Relaxed structures from a DFT study of interstitial Ar in Zn2SnO4 (P4122)

They can include metastable forms and reference structures, such as a clean host or a free molecule. Learned potentials proposed many of the starting structures, and made any amorphous part.

A periodic cell (ArO160Sn40Zn80, charge +3, atomic moments summing to 0.9 μB), relaxed in r2SCAN:
281
Lattice="6.133 12.266 -8.6148 6.133 12.266 8.6148 12.266 -6.133 -8.6148" pbc="T T T"
Zn 17.037 6.137 -15.073
O 18.386 7.76 -15.116
O 16.82 3.189 -12.997
O 16.85 6.069 -12.972
O 16.785 9.333 -12.979
Sn 15.346 4.705 -12.936
O 13.844 6.07 -12.851
Zn 18.374 10.9 -12.879
O 13.841 9.349 -12.835
Zn 16.831 7.69 -11.833
Zn 13.567 0.076 -11.071
Sn 13.652 3.119 -10.837
O 15.206 4.522 -10.848
O 12.299 4.597 -10.825
Zn 13.646 6.162 -10.772
Sn 13.701 9.211 -10.767
Sn 19.826 9.187 -10.764
O 12.326 10.708 -10.816
O 15.192 10.699 -10.848
O 18.462 10.696 -10.827
Zn 19.775 12.266 -10.758
O 12.316 1.577 -10.697
O 15.107 1.568 -10.679
O 12.326 7.71 -10.71
O 15.187 7.704 -10.68
O 18.461 7.684 -10.721
O 18.461 13.826 -10.722
O 21.323 13.837 -10.686
Zn 16.888 4.702 -9.756
Zn 10.667 4.651 -9.702
Zn 10.72 10.691 -9.684
Zn 16.834 10.718 -9.695
Zn 12.073 1.681 -8.689
Sn 15.436 1.787 -8.687
O 13.788 2.95 -8.713
O 13.834 6.194 -8.675
O 7.712 9.059 -8.683
O 13.841 9.068 -8.696
O 7.699 12.285 -8.676
O 13.833 12.329 -8.661
O 19.966 12.329 -8.669
O 19.977 15.19 -8.7
Zn 12.263 -4.788 -8.629
O 10.731 0.124 -8.564
Zn 12.265 7.536 -8.613
Zn 18.4 7.533 -8.612
Sn 9.201 7.576 -8.603
Sn 15.326 7.583 -8.611
O 16.832 12.328 -8.562
Zn 12.278 13.63 -8.604
Zn 18.396 13.643 -8.621
Sn 15.333 13.7 -8.606
Sn 21.469 13.699 -8.618
O 10.603 3.012 -8.508
O 10.708 6.214 -8.543
O 16.831 6.21 -8.548
O 10.691 9.066 -8.519
O 16.817 9.066 -8.541
O 10.715 12.301 -8.524
O 16.814 15.197 -8.532
Ar 13.676 -0.377 -8.362
Zn 19.947 10.705 -7.557
Zn 7.691 4.589 -7.526
Zn 13.793 4.665 -7.477
Zn 7.705 10.686 -7.519
Zn 13.828 10.712 -7.533
Zn 19.956 16.835 -7.548
Zn 13.817 -2.519 -6.897
O 15.542 1.537 -6.67
O 12.223 1.597 -6.588
O 21.62 13.844 -6.552
O 9.256 13.931 -6.551
O 9.338 -4.585 -6.536
Zn 10.903 0.005 -6.469
O 9.34 1.579 -6.525
O 6.077 7.699 -6.506
O 9.345 7.718 -6.533
O 12.216 7.697 -6.511
O 15.471 7.706 -6.542
O 18.339 7.711 -6.519
Sn 4.709 9.201 -6.47
Sn 10.847 9.2 -6.454
Sn 16.956 9.204 -6.473
Zn 17.02 12.267 -6.466
O 12.196 13.827 -6.502
O 15.469 13.848 -6.537
O 18.324 13.839 -6.532
Sn 16.961 15.34 -6.464
Zn 17.03 18.405 -6.454
Sn 10.767 -3.082 -6.427
O 9.335 -1.556 -6.376
Sn 10.799 3.084 -6.418
O 15.473 4.512 -6.386
O 6.071 4.57 -6.399
O 12.19 4.567 -6.387
Zn 10.882 6.149 -6.445
Zn 17.031 6.159 -6.45
O 6.08 10.707 -6.394
O 9.35 10.696 -6.36
O 12.222 10.696 -6.392
O 15.472 10.694 -6.371
O 18.331 10.698 -6.431
Zn 10.904 12.246 -6.438
Sn 10.853 15.33 -6.44
O 15.471 16.826 -6.371
O 18.343 16.834 -6.406
O 21.61 16.815 -6.378
O 12.191 -1.631 -6.33
O 9.323 4.572 -6.349
O 12.227 16.841 -6.34
Zn 19.956 13.863 -5.472
Zn 7.677 1.564 -5.366
Zn 13.796 1.555 -5.377
Zn 7.701 7.678 -5.392
Zn 13.824 7.702 -5.375
Zn 13.833 13.816 -5.38
Zn 19.954 19.964 -5.36
Zn 7.68 13.717 -5.278
O 10.703 -0.041 -4.379
O 4.544 3.203 -4.392
O 10.682 3.212 -4.366
O 16.811 3.196 -4.368
O 10.695 6.08 -4.351
O 16.827 6.066 -4.37
O 10.71 9.331 -4.384
O 16.826 9.339 -4.394
Zn 18.379 10.835 -4.358
O 10.696 12.208 -4.365
O 16.849 12.2 -4.35
O 19.954 12.203 -4.389
O 10.712 15.468 -4.363
O 16.827 15.474 -4.384
O 16.824 18.349 -4.355
Zn 6.138 -1.376 -4.301
Sn 9.191 -1.412 -4.299
O 13.851 -0.066 -4.272
Sn 9.189 4.722 -4.282
Sn 15.323 4.701 -4.3
Zn 6.139 4.756 -4.323
Zn 12.254 4.767 -4.288
O 4.545 6.058 -4.348
O 13.829 6.07 -4.262
Zn 6.137 10.849 -4.306
Sn 9.224 10.802 -4.289
Sn 15.335 10.834 -4.302
Zn 12.28 10.886 -4.3
O 19.974 15.474 -4.252
Sn 9.22 16.957 -4.255
Sn 15.333 16.966 -4.304
Zn 18.393 17.058 -4.336
O 10.711 18.351 -4.308
O 7.695 -0.044 -4.236
O 7.715 3.212 -4.219
O 13.854 3.188 -4.237
O 7.682 6.09 -4.216
O 7.72 9.313 -4.215
O 13.855 9.339 -4.215
O 19.94 9.335 -4.245
O 7.705 12.148 -4.21
O 13.841 12.211 -4.244
O 7.728 15.458 -4.237
O 13.849 15.463 -4.21
Zn 12.285 16.975 -4.241
O 13.826 18.334 -4.247
Zn 4.585 1.538 -3.256
Zn 4.625 7.671 -3.256
Zn 16.776 13.821 -3.254
Zn 10.703 1.558 -3.217
Zn 10.73 7.692 -3.229
Zn 16.825 7.69 -3.247
Zn 10.714 13.806 -3.211
Zn 10.719 19.979 -3.169
Zn 16.843 19.966 -3.22
O 2.844 4.566 -2.298
Sn 7.587 3.054 -2.155
Sn 13.699 3.061 -2.155
O 6.197 4.548 -2.227
O 9.054 4.564 -2.216
O 12.331 4.563 -2.213
O 15.192 4.55 -2.238
Sn 7.589 9.187 -2.158
Sn 19.798 9.194 -2.168
O 6.219 10.687 -2.217
O 9.081 10.668 -2.223
O 12.335 10.7 -2.208
O 15.202 10.691 -2.228
O 18.474 10.75 -2.188
Zn 13.644 12.264 -2.152
O 9.056 16.814 -2.214
O 12.327 16.837 -2.188
O 15.181 16.829 -2.236
Zn 7.503 0.002 -2.141
O 2.942 1.614 -2.075
O 6.178 1.583 -2.088
O 9.061 1.571 -2.062
Zn 7.498 6.126 -2.116
Zn 13.643 6.133 -2.149
O 9.071 7.704 -2.067
O 12.334 7.698 -2.087
O 15.201 7.708 -2.071
O 18.444 7.697 -2.109
Sn 13.706 9.198 -2.148
Zn 7.535 12.253 -2.133
O 9.058 13.839 -2.072
O 12.332 13.829 -2.092
Sn 13.7 15.332 -2.135
Zn 13.656 18.411 -2.143
O 12.342 19.972 -2.086
O 15.199 19.984 -2.06
Sn 13.709 21.477 -2.135
O 6.168 7.705 -2.003
O 15.197 13.852 -2.04
Zn 4.532 4.188 -1.36
Zn 10.72 4.567 -1.077
Zn 16.837 4.573 -1.076
Zn 10.733 10.71 -1.067
Zn 16.826 10.728 -1.061
Zn 10.714 16.838 -1.05
O 4.072 6.038 -0.423
O 1.572 2.837 -0.081
O 7.701 2.932 -0.077
O 13.855 6.186 -0.055
O 7.776 9.088 -0.069
O 13.859 9.055 -0.077
O 7.694 12.331 -0.052
O 7.706 15.188 -0.086
O 13.822 15.198 -0.065
Sn 3.075 1.368 -0.016
O 7.77 6.216 -0.033
Zn 12.311 7.51 0.027
Sn 9.291 7.574 -0.014
Sn 15.347 7.564 -0.006
O 13.822 12.313 -0.049
Zn 12.252 13.637 -0.004
Sn 9.2 13.7 0.002
Sn 15.285 13.701 0.034
O 13.842 18.46 -0.046
Zn 12.274 19.772 0.006
O 4.544 2.889 0.094
O 10.75 6.182 0.058
O 16.847 6.191 0.069
Zn 6.357 7.674 0.12
O 4.716 9.149 0.092
O 10.734 9.068 0.095
O 16.825 9.072 0.106
O 10.694 12.322 0.057
O 10.692 15.186 0.08
O 10.706 18.463 0.054
O 10.693 21.328 0.08
O 5.216 5.975 0.343
Zn 7.705 4.573 1.077
Zn 7.725 10.749 1.101
Zn 13.813 10.698 1.077
O 9.365 7.715 2.064
O 12.22 7.698 2.116
O 9.344 13.841 2.07
O 12.214 13.828 2.1
Sn 10.845 15.324 2.144
Zn 10.894 18.401 2.147
O 6.127 7.753 2.164
Sn 4.76 9.246 2.219
Sn 10.853 9.204 2.173
O 6.104 10.74 2.233
O 12.216 10.705 2.219
Zn 10.892 12.264 2.153
O 9.345 16.809 2.201
O 3.222 4.524 2.283
O 9.351 10.688 2.251
Zn 4.835 6.197 2.357
Zn 7.694 13.814 3.215
Zn 7.779 7.704 3.287
O 10.691 9.34 4.237
O 10.71 12.204 4.249
Sn 9.18 16.939 4.243
Sn 9.21 10.837 4.321
Zn 6.146 10.92 4.342
O 7.716 9.354 4.409
O 7.714 12.22 4.375
O 6.19 10.702 6.412
O 9.068 10.703 6.392
Zn 7.509 12.263 6.459

A periodic cell (ArO64Sn16Zn32), relaxed in r2SCAN with forces of up to 0.20 eV/Å left:
113
Lattice="6.133 6.133 -8.6148 6.133 -6.133 -8.6148 -6.133 6.133 -8.6148" pbc="T T T"
Zn 4.59 6.216 -23.634
O 4.578 3.222 -21.606
O 4.563 6.062 -21.558
Sn 3.06 4.692 -21.486
Zn 6.125 4.746 -21.526
O 7.734 3.199 -21.346
Zn 4.563 7.684 -20.452
O 2.932 4.555 -19.423
O 6.171 4.574 -19.406
O 2.947 1.571 -19.257
O 6.185 1.579 -19.312
O 9.039 1.581 -19.278
Sn 7.559 3.089 -19.336
O 2.944 7.684 -19.303
Zn 4.567 4.58 -18.264
O 1.446 8.982 -17.489
O 1.503 0.122 -17.336
O 7.687 0.07 -17.27
O 1.587 2.925 -17.268
O 7.696 2.933 -17.279
O 4.586 0.074 -17.177
O 10.674 0.076 -17.235
Sn 3.064 1.402 -17.169
Zn 6.11 1.4 -17.238
Sn 9.18 1.451 -17.23
O 1.555 6.202 -17.239
O 4.547 6.206 -17.173
Sn 3.051 7.586 -17.21
O 4.548 2.925 -17.114
Zn 0.567 10.78 -16.96
Zn 1.551 4.574 -16.133
Zn 7.659 4.576 -16.125
O 9.313 1.59 -15.155
Ar 1.744 9.727 -15.204
O -0.401 10.822 -15.222
O -0.098 1.58 -15.117
O 3.189 1.614 -15.119
O 6.094 1.613 -15.11
Sn -1.45 3.09 -15.068
Sn 4.668 3.08 -15.054
Zn -1.402 6.141 -15.067
Zn 4.727 6.143 -15.052
O 3.276 7.626 -15.114
O -0.136 7.7 -15.093
Zn 4.998 0.022 -14.984
O -0.075 4.585 -15.002
O 3.179 4.562 -14.965
O 6.039 4.581 -15.005
O 6.266 -1.624 -14.928
O 9.233 -1.604 -14.927
O 3.694 -1.331 -14.8
Zn 1.535 1.519 -13.997
Zn 7.695 1.533 -13.977
Zn 1.517 7.617 -13.92
O -1.612 3.205 -13.004
O 4.556 3.228 -12.972
O -1.588 6.087 -12.957
O 4.596 -2.967 -12.921
Zn 6.168 -1.388 -12.85
O 1.566 -0.112 -12.88
O 7.67 3.23 -12.888
Zn -0.038 4.74 -12.895
Sn 3.033 4.676 -12.912
Zn 6.105 4.772 -12.912
O 4.543 6.04 -12.902
O 7.74 -2.953 -12.768
Sn 3.164 -1.396 -12.837
O 4.666 -0.036 -12.77
O 7.726 -0.041 -12.817
O 1.544 3.183 -12.83
O 1.529 6.038 -12.826
Zn 4.535 1.601 -11.789
Zn -1.56 7.705 -11.817
Zn 4.564 7.675 -11.799
Sn 7.56 2.997 -10.869
O -3.235 4.533 -10.863
O 2.845 4.549 -10.852
O 6.222 -1.582 -10.752
O 2.924 -1.548 -10.785
Zn 1.348 -0.007 -10.766
O 6.174 1.528 -10.752
Sn 1.371 3.053 -10.766
O 0.007 4.559 -10.804
O 6.192 -4.555 -10.696
Sn 7.593 -3.078 -10.714
Zn 7.512 -0.015 -10.721
O 0.025 1.547 -10.7
O 2.874 1.579 -10.678
Zn 1.328 6.133 -10.738
O 6.196 4.552 -10.646
Zn 4.582 -1.538 -9.679
Zn -1.61 4.579 -9.651
Zn 4.412 4.572 -9.727
O 1.532 0.044 -8.653
O 1.538 2.915 -8.706
Zn 6.096 -4.671 -8.605
O 4.539 0.075 -8.55
Zn -0.029 1.367 -8.594
Sn 3.017 1.421 -8.615
Zn 6.097 1.364 -8.636
O 4.534 -3.186 -8.515
O 4.489 2.93 -8.538
O -1.624 2.95 -8.471
Zn 1.583 4.56 -7.569
O -0.043 1.544 -6.498
O 3.14 1.556 -6.538
O 3.186 -1.564 -6.363
Sn -1.344 3.093 -6.393
Sn 4.579 3.052 -6.444
Zn 1.531 1.579 -5.343
Sn 3.057 -1.419 -4.298
O 1.535 -0.067 -4.233
Zn 1.389 0.035 -2.181

A periodic cell (ArO64Sn16Zn32), relaxed in r2SCAN with forces of up to 0.69 eV/Å left:
113
Lattice="6.133 6.133 -8.6148 6.133 -6.133 -8.6148 -6.133 6.133 -8.6148" pbc="T T T"
Zn 4.762 6.125 -23.719
O 6.06 4.437 -23.313
O 4.448 3.184 -21.594
O 4.544 6.119 -21.62
O 7.798 3.159 -21.475
Zn 6.091 4.833 -21.418
O 2.936 4.642 -19.504
O 6.215 1.567 -19.362
O 3.01 1.754 -19.399
Sn 7.591 3.056 -19.413
O 6.22 4.564 -19.446
O 9.058 1.58 -19.317
O 2.951 7.702 -19.349
Zn 4.572 4.588 -18.357
O 1.636 0.428 -17.541
O 1.627 3.083 -17.376
O 7.699 0.079 -17.307
Sn 3.16 1.594 -17.324
O 7.713 2.957 -17.34
O 1.598 6.148 -17.314
Sn 3.134 7.48 -17.288
O 1.661 8.849 -17.307
O 4.585 0.112 -17.213
O 10.624 0.123 -17.232
Zn 6.157 1.388 -17.242
Sn 9.181 1.486 -17.239
O 4.648 3.001 -17.16
O 4.633 6.16 -17.166
Zn 0.028 7.455 -17.246
Ar 0.326 10.87 -17.081
Zn 1.565 4.592 -16.149
Zn 1.583 9.768 -15.48
O -0.055 1.544 -15.167
O 3.235 1.617 -15.217
O 6.09 1.577 -15.152
O 9.34 1.6 -15.171
O 3.172 7.75 -15.179
Zn 4.731 0.024 -15.136
Sn -1.421 3.06 -15.086
Sn 4.728 3.075 -15.081
Zn -1.365 6.117 -15.085
Zn 4.77 6.129 -15.066
O -0.017 7.742 -15.131
O 9.341 -1.545 -15.024
O -0.049 4.565 -15.021
O 3.229 4.576 -15.007
O 6.101 4.575 -15.012
Sn -1.505 9.168 -15.02
Zn 1.592 1.52 -14.062
Zn 7.7 1.581 -14.021
Zn 1.575 7.581 -13.929
O 4.592 -2.91 -13.027
Zn 6.14 -1.345 -12.968
O 4.574 -0.032 -13.022
O -1.559 3.212 -13.022
O 4.543 3.187 -13.027
Zn 6.147 4.782 -12.966
O -1.545 6.059 -12.999
O 4.527 6.078 -12.998
O 7.679 -2.864 -12.886
Sn 3.111 -1.425 -12.9
Sn 9.186 -1.395 -12.95
O 1.608 -0.058 -12.863
O 7.688 -0.028 -12.905
O 1.575 3.164 -12.862
O 7.751 3.2 -12.857
Sn -3.056 4.698 -12.928
Zn -0.008 4.707 -12.917
Sn 3.064 4.655 -12.945
O 1.553 6.009 -12.854
Zn -1.553 1.584 -11.869
Zn 4.586 1.563 -11.86
Zn -1.53 7.684 -11.884
O 6.155 4.541 -10.989
O 6.182 -1.517 -10.867
O 2.876 4.544 -10.884
O -3.217 4.555 -10.854
O 6.172 -4.484 -10.804
Sn 7.573 -3.009 -10.81
O 2.947 -1.573 -10.845
Zn 1.429 0.001 -10.764
Zn 7.513 0.019 -10.8
Sn 1.41 3.04 -10.791
Sn 7.578 3.065 -10.788
O 0.034 4.539 -10.819
Zn 1.354 6.109 -10.762
O 0.06 1.528 -10.728
O 2.938 1.579 -10.691
O 6.193 1.578 -10.719
Zn 4.462 4.584 -9.789
Zn 4.61 -1.551 -9.696
Zn -1.589 4.592 -9.663
Zn 6.146 -4.632 -8.681
O 1.587 0.059 -8.675
O 1.569 2.924 -8.715
O 4.581 0.061 -8.553
Zn 0.033 1.387 -8.614
Sn 3.075 1.438 -8.619
O 4.571 -3.176 -8.538
O -1.549 2.901 -8.54
O 4.494 2.92 -8.503
Zn 1.558 4.596 -7.576
Zn 1.576 -1.551 -7.541
O 3.193 1.537 -6.535
O -0.048 1.552 -6.509
Sn -1.395 3.061 -6.475
O -0.068 4.594 -6.461
O 3.218 -1.577 -6.385
O -2.916 4.515 -6.359
Zn 1.562 1.592 -5.36
O 1.596 -0.037 -4.265
Zn -1.579 1.579 -3.267
Zn 1.376 0.073 -2.223

A periodic cell (ArO64Sn16Zn32, charge +2), relaxed in r2SCAN with forces of up to 0.37 eV/Å left:
113
Lattice="6.133 6.133 -8.6148 6.133 -6.133 -8.6148 -6.133 6.133 -8.6148" pbc="T T T"
Zn 4.803 6.14 -23.693
O 4.567 3.224 -21.618
Sn 3.101 4.739 -21.559
O 4.591 6.101 -21.596
O 7.65 3.206 -21.452
Zn 6.131 4.769 -21.539
O 2.89 4.546 -19.502
Sn 7.512 3.076 -19.379
O 6.166 4.59 -19.441
O 2.891 1.604 -19.328
O 6.152 1.567 -19.319
O 9.046 1.63 -19.328
O 2.951 7.712 -19.293
Zn 4.553 4.571 -18.322
O 1.565 0.065 -17.304
Sn 3.038 1.475 -17.269
Sn 9.218 1.526 -17.267
O 1.554 2.943 -17.302
O 7.679 2.948 -17.314
O 1.567 6.18 -17.295
O 1.572 9.053 -17.333
O 10.629 0.018 -17.201
O 4.506 0.087 -17.17
Zn 6.119 1.368 -17.233
O 4.537 2.935 -17.157
O 4.542 6.183 -17.199
Sn 3.052 7.562 -17.229
Zn 1.55 4.584 -16.136
O -0.071 1.565 -15.162
O 9.328 1.593 -15.194
O 3.118 1.65 -15.183
O -0.053 7.67 -15.156
O 5.995 1.498 -15.127
Sn -1.437 3.069 -15.084
Sn 4.692 3.075 -15.097
Zn 4.722 6.039 -15.135
Zn -1.387 6.117 -15.088
O 3.096 7.613 -15.143
Sn -1.373 9.187 -15.059
O 3.291 -1.592 -14.98
O 9.456 -1.55 -14.999
Zn 4.411 0.147 -15.023
O 6.088 4.541 -15.042
O -0.062 4.567 -15.02
O 3.203 4.558 -14.998
O 0.001 10.697 -15.034
Zn 1.503 1.588 -13.989
Zn 7.681 1.584 -14.047
Zn 1.49 7.663 -13.949
O 4.418 -2.972 -12.954
O 4.489 -0.03 -12.995
O -1.563 3.201 -13.017
O 4.556 3.208 -13.029
Zn 6.142 4.736 -12.958
O -1.575 6.077 -12.982
O 4.57 6.063 -12.997
Sn 3.001 -1.455 -12.895
O 1.555 -0.044 -12.884
O 7.742 -0.018 -12.859
O 7.726 3.19 -12.859
Sn -3.053 4.677 -12.933
Sn 3.067 4.696 -12.93
Zn -0.018 4.753 -12.915
O 1.568 3.219 -12.844
O 1.556 6.054 -12.845
Zn 6.045 -1.094 -12.708
Zn -1.582 7.694 -11.86
Zn -1.549 1.574 -11.847
Zn 4.567 1.624 -11.829
Zn 4.553 7.634 -11.817
O -3.196 4.547 -10.864
O 2.952 4.538 -10.85
O 6.244 4.571 -10.878
O 2.891 -1.56 -10.839
O 6.183 -1.548 -10.8
Zn 1.356 0.006 -10.759
Sn 1.429 3.057 -10.797
Sn 7.592 3.053 -10.797
O 0.049 4.558 -10.794
Zn 1.35 6.154 -10.806
O 6.178 -4.574 -10.708
Sn 7.524 -3.055 -10.711
Zn 7.591 0.017 -10.739
O 0.048 1.575 -10.69
O 2.927 1.557 -10.72
O 6.204 1.557 -10.732
Zn 4.678 4.574 -9.796
Zn 4.532 -1.553 -9.683
Zn -1.589 4.564 -9.678
O 1.65 6.245 -8.772
O 1.559 0.094 -8.655
Sn 3.091 1.429 -8.653
O 1.672 2.956 -8.746
Zn 6.122 -4.798 -8.617
O 4.584 0.068 -8.588
Zn -0.03 1.382 -8.629
Zn 6.145 1.365 -8.632
O 4.586 -3.192 -8.549
O 4.526 2.996 -8.53
O -1.607 2.923 -8.421
Zn 2.528 4.626 -8.151
Zn 1.57 -1.54 -7.555
Zn -4.553 4.57 -7.585
Ar 0.182 4.771 -7.167
O -0.116 1.491 -6.551
O 3.24 1.575 -6.583
O 3.211 -1.571 -6.394
Sn -1.575 2.856 -6.322
Zn 1.579 1.363 -5.561
O 0.805 3.642 -5.129
O 1.57 -0.094 -4.285
O 1.775 2.975 -4.198
Zn 1.408 0.011 -2.195
